r2SCAN predicts that Ti3Al2C2 (space group R-3m, no. 166) (spin-unpolarized) has a formation energy of -0.74 eV/atom. r2SCAN predicts that half-Heusler YPdSb has a formation energy of -1.24 eV/atom. r2SCAN gives Ta3W2Au2 (space group I4/mmm, no. 139) a formation energy of -0.13 eV/atom. r2SCAN gives HgTiTe2 (space group P6_3/mmc, no. 194) a formation energy of -0.60 eV/atom. r2SCAN+U gives Co3Mn4O14 (space group Cc, no. 9) a formation energy of -1.36 eV/atom. r2SCAN gives Ba3NiCu2 (space group Cmcm, no. 63) a formation energy of 0.04 eV/atom. r2SCAN+rVV10 gives Ca2MgTe3 (space group C2/m, no. 12) a formation energy of -1.59 eV/atom. r2SCAN predicts that ZnIn2GeN4 (space group Pna2_1, no. 33) has a formation energy of -0.19 eV/atom. r2SCAN gives B2 TaMo a formation energy of -0.20 eV/atom. r2SCAN gives RbOH (space group Cmc2_1, no. 36) a formation energy of -1.41 eV/atom. As measured, RbOH (P21/m) has a formation enthalpy of -101.3 kcal/mol (298 K). r2SCAN+rVV10 predicts that Y2C3Te (space group C2/m) has a formation energy of -0.67 eV/atom. r2SCAN+rVV10 predicts that La2Sn (space group I4/mmm, no. 139) has a formation energy of -0.72 eV/atom.